With hybrid DFT (HSE06), we obtain for Nb5C2 (space group C2/c) (remark: doubtful: it includes the strain energy of another functional's geometry) a heat of formation of -0.49 eV per atom. Calculations on Hf3ZrTi2Ge3 (space group Amm2) with SG4 yield a density of states within about 0.4 eV of the Fermi energy of 0.650 states/eV per atom. With hybrid DFT (HSE06), we obtain for a (110) film of CaScAu4 (about 10 Å thick) a work function of 3.58 eV. Calculations on S substituting for I (site 1 of 2) in a sheet of ZrI2 (1 in 24) with WC (remark: doubtful) yield an IP of 3.71 eV. Calculations on MnRuCoGa (space group F-43m, no. 216) with PBEsol+DMFT yield a largest persistent d-electron local moment in the paramagnet of 3.116 μB and an instantaneous d-shell moment (maximum over sites) of 3.378 μB. Calculations on As2O3 (space group P21) with MACE-MPA-0+D3(BJ) (machine-learned potential) yield a heat of formation of -1.35 eV per atom. In the lab, As2O3 (monoclinic, P21/c) shows a formation enthalpy of -639.7 kJ/mol (298 K). With r²SCAN+rVV10, we obtain for a Te atom occupying a Si lattice site in chalcopyrite MgSiAs2 (space group I-42d, no. 122) (1 in every 8 substituted) a substitutional energy of 2.47 eV. Calculations on a Ta atom occupying a Nb lattice site in Zr4NbZn3 (space group P4/mmm, no. 123) (1 in every 4 substituted) with DFT (r2SCAN) yield a substitutional energy of 0.16 eV. Calculations on O substituting for B (7-fold site) in FeB4 (space group P63/mmc) (1 in 32) with hybrid DFT (HSE06) (remark: doubtful) yield a substitutional energy of 0.75 eV. Calculations on a neutral Mn antisite on the vanadium site (site 1 of 2) in Mn2V3O8 (space group C2/m, no. 12) (26-atom simulation cell) with DFT (r2SCAN) yield a spin polarisation near the Fermi level of 98.70 %, a total magnetic moment per cell of 28 μB and a max. atomic spin moment ms of 4.242 μB. With hybrid DFT (HSE06), we obtain for a neutral Cu antisite on the Al site in YCu3Al2 (space group P6/mmm, no. 191) (36-atom simulation cell) a density of states within about 0.4 eV of the Fermi energy of 0.377 states/eV per atom. Calculations on the (100) surface of SrLaAgSe3 (space group P21/m) (7.6 Å film) with WC yield an IP of 4.58 eV. Calculations on a neutral missing Sc atom in Sc2ZrGaN (space group P4/mmm, no. 123) (supercell size: 30 atoms, reference: pure elements) with hybrid DFT (HSE06) (remark: doubtful: it includes the strain energy of another functional's geometry) yield a formation energy of 1.66 eV. With r²SCAN+SOC, we obtain for the BaSrAu4 (100) surface (space group Immm, no. 71) (t_film = 7.1 Å) a work function of 3.25 eV. Calculations on a P atom occupying a Se lattice site in Pd8Zn2Se (space group P4/mmm, no. 123) (1 in every 4 substituted) with DFT (r2SCAN) yield a density of states within about 0.4 eV of the Fermi energy of 0.629 states/eV per atom. Calculations on the ScHf2Rh4Zn (10-10) surface (space group R-3m, no. 166) (t_film = 6.4 Å) with hybrid DFT (HSE06) yield a work function of 3.64 eV.